DFT results

When a (111)-oriented surface of NbCa7Si2N9 in P21/m (N-terminated, with 5 Ca beneath, from the bulk band edges) is calculated with r2SCAN, the EA is 0.77 eV.
When a (11-1)-oriented surface of YLuO3 in C2 (O-terminated, with YO, O and 2 Y beneath, from the bulk band edges) is calculated with r2SCAN, the EA is 0.63 eV.
When the (010) surface of CaMgGe2O6 in C2/c (ending in MgO2 over CaO2, from the bulk band edges) is calculated with HSE06, the EA is 2.93 eV.
When a (100)-oriented surface of TbLiO2 in Pnma (O-terminated, with Li beneath, from the bulk band edges) is calculated with r2SCAN (remark: 4f levels left out), the EA is 1.06 eV.
We ran r2SCAN on a (110)-oriented surface of strontium dialuminate (SrAl4O7) in C2/c (AlO-terminated, with O beneath, from the bulk band edges) and found that its EA is 1.52 eV.
We ran HSE06 on a (100)-oriented surface of manganese(II) metaphosphate (MnP2O6) in C2/c (O-terminated, with O and O beneath, from the bulk band edges) and found that its EA is 2.75 eV.
We ran r2SCAN+U on a (100)-oriented surface of V3K2O8 fresnoite (O-terminated, with K beneath, from the bulk band edges) and found that its EA is 3.57 eV.
We ran HSE06 on a (110)-oriented surface of AlCuGeSe4 in I-4 (terminated by half a plane of AlSe2, with Se beneath, from the bulk band edges) and found that its EA is 4.19 eV.
We ran HSE06 on the (112) surface of Ba3Cu2O5 in Immm (ending in half a plane of BaO over Cu, from the bulk band edges) and found that its EA is 2.25 eV.
When a (11-20)-oriented surface of SnCuY3S7 in P63 (terminated by half a plane of Cu2Sn2S2, with YS2 beneath, from the bulk band edges) is calculated with r2SCAN, the EA is 4.14 eV.
When the (001) surface of YSnF7 in P21 (ending in F over 2 F, from the bulk band edges) is calculated with r2SCAN, the EA is 4.86 eV.
When the (111) surface of MgSO4 in Cmcm (ending in half a plane of Mg over O, 2 O, S and MgO, from the bulk band edges) is calculated with r2SCAN, the EA is 1.80 eV.
We ran HSE06 on the (110) surface of Cu2GaAlTe4 in I-4 (ending in CuGaTe2 over CuAlTe2, from the bulk band edges) and found that its EA is 3.64 eV.
We ran r2SCAN+rVV10 on a (1-10)-oriented surface of Sr2Sn(Se4)(OH)6·6H2O in P-1 (terminated by H (out of OH3), with O, H, Sr, OH2 (out of OH3) and 2 O beneath, from the bulk band edges) and found that its EA is 3.77 eV.
We ran HSE06 on a (111)-oriented surface of CdCu2SiSeS3 in Cm (S-terminated, with Si beneath, from the bulk band edges) and found that its EA is 3.86 eV.
We ran r2SCAN on a (001)-oriented surface of magnesium metaniobate (MgNb2O6) in P42/mnm (terminated by half a plane of MgO2, with NbO2 beneath, from the bulk band edges) and found that its EA is 3.29 eV.